Calculated properties

At the r2SCAN level, BaTa10Ru8 (P4/mmm) shows a net moment of 0.00 μB per atom. At the HSE06 level, SrMn3InAl7Te16 (P1) shows a net moment of 0.00 μB per atom. At the r2SCAN level, W2ReSi6 (Fmmm) shows a net moment of 0.00 μB per atom. According to r2SCAN, L12 PaIr3 has a net moment of 0.00 μB per atom. At the r2SCAN level, Pb3HfO8 (P-421m) shows a net moment of 0.00 μB per atom. According to r2SCAN, Mn2Ru3Sn (P-3m1) has a net moment of 0.00 μB per atom. According to r2SCAN+rVV10, In (P4132) has a net moment of 0.00 μB per atom. According to r2SCAN, RbCaAu2As2 (rubidium calcium gold arsenide) (P63/mmc) has a net moment of 0.00 μB per atom. According to r2SCAN, SrRu2Al2B (strontium ruthenium aluminum boride) (P4/mmm) has a net moment of 0.00 μB per atom. According to r2SCAN, CuBeP (copper beryllium phosphide) (P4/nmm) has a net moment of 0.00 μB per atom. At the HSE06 level, NaLiBaGeO4 (I-4) shows a net moment of 0.00 μB per atom. According to r2SCAN+rVV10, Ni5Zn3GaAs (nickel zinc gallium arsenide) (Cm) has a net moment of 0.00 μB per atom.